Calculated properties

## amorphous Ga-Zn-O with Ga:Zn = 1:1, O atom (bonded to 1 Ga and 2 Zn; 3.54 Å from the defect) at an O vacancy holding one H (charge -1; as H on metal; the missing O was bonded to 2 Ga and 1 Zn; nearest metals Ga at 1.7 Å, Ga at 2.0 Å, Zn at 2.2 Å, Ga at 3.6 Å and Ga at 3.6 Å)
LAK on r²SCAN geometries results
remark: such values missed their lab check; a learned potential made the glass; metals trap two of the electrons
C_Q(¹⁷O): 4.34 MHz

## amorphous In-Ga-Zn oxide (In:Ga:Zn = 2:1:1), O atom (bonded to 2 In, 1 Ga and 1 Zn; 3.74 Å from the defect) at interstitial H (charge -1; as a hydroxyl; nearest metals Ga at 2.4 Å, In at 2.5 Å, Ga at 2.7 Å, Zn at 2.7 Å and In at 2.7 Å)
LAK on r²SCAN geometries results
remark: such values missed their lab check; a learned potential made the glass; metals trap two of the electrons, and in HSE06 such forms are almost never as stable as charge +1; includes a lasting rearrangement of the glass; the sign means little, as η is near 1
C_Q(¹⁷O): -2.73 MHz

## amorphous In-Zn-O with In:Zn = 5:1, O atom (bonded to 3 In; 3.37 Å from the defect) at an O vacancy (charge +2; the missing O was bonded to 3 In; nearest metals In at 2.3 Å, In at 2.5 Å, In at 2.8 Å, In at 3.2 Å and In at 3.2 Å)
HSE06 on r²SCAN geometries results
remark: such values missed their lab check; a learned potential made the glass
C_Q(¹⁷O): 5.08 MHz

## amorphous Ga-Zn-O with Ga:Zn = 5:1, O atom (bonded to 2 Ga and 1 Zn; 2.91 Å from the defect) at interstitial H (charge -1; as a hydroxyl; nearest metals Zn at 2.2 Å, Ga at 2.6 Å, Ga at 2.7 Å, Ga at 2.8 Å and Ga at 2.9 Å)
LAK on r²SCAN geometries results
remark: such values missed their lab check; a learned potential made the glass; metals trap two of the electrons; includes a lasting rearrangement of the glass
C_Q(¹⁷O): 5.05 MHz

## amorphous 2:3:1 indium-gallium-zinc oxide, O atom (bonded to 1 Ga and 2 Zn; to 1 In, 1 Ga and 2 Zn without the defect; 3.14 Å from the defect) at interstitial H (charge -1; as a hydroxyl; nearest metals Ga at 2.3 Å, Zn at 2.5 Å, In at 2.6 Å, Ga at 3.1 Å and In at 3.1 Å)
LAK on r²SCAN geometries results
remark: such values missed their lab check; a learned potential made the glass; metals trap two of the electrons, and in HSE06 such forms are almost never as stable as charge +1; includes a lasting rearrangement of the glass; the sign means little, as η is near 1
C_Q(¹⁷O): 3.56 MHz

## amorphous 2:1:2 indium-gallium-zinc oxide, O atom (bonded to 2 In and 1 Ga; 3.70 Å from the defect) at an O vacancy holding one H (charge +1; as H on metal; the missing O was bonded to 1 In, 1 Ga and 1 Zn; nearest metals Ga at 1.7 Å, In at 2.3 Å, Zn at 2.4 Å, In at 3.3 Å and Zn at 3.3 Å)
r²SCAN results
remark: such values missed their lab check; a learned potential made the glass
C_Q(¹⁷O): 5.10 MHz
quadrupolar asymmetry parameter η_Q: 0.23

## amorphous In₂O₃ (a-In₂O₃), O atom (bonded to 4 In; 3.52 Å from the defect) at an O vacancy holding one H (charge +1; as H on metal; the missing O was bonded to 4 In; nearest metals In at 2.0 Å, In at 2.4 Å, In at 2.5 Å, In at 2.6 Å and In at 3.4 Å)
r²SCAN results
remark: such values missed their lab check; a learned potential made the glass
C_Q(¹⁷O): -1.17 MHz
quadrupolar asymmetry parameter η_Q: 0.54

## amorphous In-Zn-O with In:Zn = 1:2, O atom (bonded to 3 In and 1 Zn; 3.78 Å from the defect) at an O vacancy (charge +2; the missing O was bonded to 2 In and 2 Zn; nearest metals Zn at 2.1 Å, Zn at 2.3 Å, In at 2.4 Å, In at 2.4 Å and Zn at 2.8 Å)
HSE06 on r²SCAN geometries results
remark: such values missed their lab check; a learned potential made the glass; includes a lasting rearrangement of the glass; the sign means little, as η is near 1
C_Q(¹⁷O): -2.84 MHz

## amorphous 3:1:2 indium-gallium-zinc oxide, O atom (bonded to 3 In and 1 Zn; 3.84 Å from the defect) at an O vacancy with one H 3.6 Å away (charge -1; as H on metal; the missing O was bonded to 3 In and 1 Ga; the metals nearest to the vacant site are Zn at 1.5 Å, Ga at 1.6 Å, In at 2.5 Å, Zn at 2.8 Å and Zn at 3.5 Å)
r²SCAN results
remark: such values missed their lab check; a learned potential made the glass; it may ionize in a larger cell; metals trap two of the electrons, and in HSE06 such forms are almost never as stable as charge +1
C_Q(¹⁷O): 2.20 MHz
quadrupolar asymmetry parameter η_Q: 0.75

## amorphous In-Ga-Zn oxide (In:Ga:Zn = 2:1:3), O atom (bonded to 3 In; 3.31 Å from the defect) at an O vacancy (charge +2; the missing O was bonded to 2 In and 2 Zn; nearest metals In at 2.4 Å, In at 2.4 Å, Zn at 2.6 Å, Zn at 3.4 Å and Zn at 3.5 Å)
LAK on r²SCAN geometries results
remark: such values missed their lab check; a learned potential made the glass
C_Q(¹⁷O): 5.60 MHz

## amorphous 3:2:1 indium-gallium-zinc oxide, O atom (bonded to 2 In and 1 Ga; 1.71 Å from the defect) at interstitial H (charge +1; as a hydroxyl; nearest metals In at 2.4 Å, In at 2.6 Å, Ga at 3.0 Å, In at 3.1 Å and In at 3.3 Å)
HSE06 on r²SCAN geometries results
remark: such values missed their lab check; a learned potential made the glass
C_Q(¹⁷O): 1.60 MHz

## amorphous In-Ga-O with In:Ga = 2:1, O atom (bonded to 2 In and 1 Ga; 3.42 Å from the defect) at interstitial H (charge -1; as a hydroxyl; nearest metals In at 2.6 Å, In at 2.6 Å, In at 2.8 Å, In at 2.9 Å and In at 3.3 Å)
HSE06 on r²SCAN geometries results
remark: such values missed their lab check; a learned potential made the glass; metals trap two of the electrons, and in HSE06 such forms are almost never as stable as charge +1
C_Q(¹⁷O): 6.13 MHz